Compound; Case; Functional; Remark; Result
amorphous Al2O3 film surface with an areal OH density of 7.2/nm²; "Mo(CO)6 adsorbed on a full inhibitor layer of butylamine (bound by BuNH2 + OH* → C4H10N* + H2O; 3.6 per nm²), less one molecule per cell,, 1.11 nm² cell"; r2SCAN+rVV10; "one patch of a glass that a learned potential made; the slab has a lower form"; "shortest adsorbate–surface O–H distance (O of the adsorbate, H of the surface) 2.16 Å; height of the precursor Mo atom above the topmost heavy atom of the undisturbed layer 0.1 Å; net molecular charge in the adsorbed state (Bader partitioning) -0.04 e"
β-Si3N4(0001) with 6.0 OH and 6.0 NH per nm²; tricarbonyl(2,3-dimethylbutadiene)ruthenium adsorbed, 1.50 nm² cell; r2SCAN+rVV10; the slab has a lower form; "shortest adsorbate–surface O–H distance (O of the adsorbate, H of the surface) 2.27 Å; net molecular charge in the adsorbed state (Bader partitioning) 0.00 e"
amorphous SiO2 film surface with an areal OH density of 4.1/nm²; 2,2,6,6-tetramethyl-3,5-heptanedione (enol) adsorbed, 1.45 nm² cell; r2SCAN+rVV10; "one patch of a glass that a learned potential made; the slab has a lower form"; "shortest adsorbate–surface O–H distance (O of the adsorbate, H of the surface) 1.71 Å; net molecular charge in the adsorbed state (Bader partitioning) 0.04 e"
amorphous WO3 slab with a surface OH density of 4.1 per nm², modeling the native oxide on tungsten; tris(acetylacetonato)ruthenium adsorbed, 1.46 nm² cell; r2SCAN+rVV10; one patch of a glass that a learned potential made; "shortest adsorbate–surface O–H distance (O of the adsorbate, H of the surface) 1.54 Å; net molecular charge in the adsorbed state (Bader partitioning) 0.11 e"
TiN(111) ending in a complete oxygen layer at the would-be nitrogen sites, with every third O atom bonded to H; Mo(CO)6 adsorbed, 0.93 nm² cell; r2SCAN+rVV10; -; "shortest adsorbate–surface O–H distance (O of the adsorbate, H of the surface) 1.97 Å; net molecular charge in the adsorbed state (Bader partitioning) 0.01 e"
Cu2O(100) with 5.6 bridging OH per nm² (a model of copper's native oxide); "H2O adsorbed on a full inhibitor layer of 3-hexyne (bound by hexyne + H* → C6H11*; 2.8 per nm²), 1.43 nm² cell"; r2SCAN+rVV10; -; "shortest adsorbate–surface O–H distance (O of the adsorbate, H of the surface) 1.76 Å; shortest adsorbate–surface H–O distance (H of the adsorbate, O of the surface) 1.77 Å; net molecular charge in the adsorbed state (Bader partitioning) 0.00 e"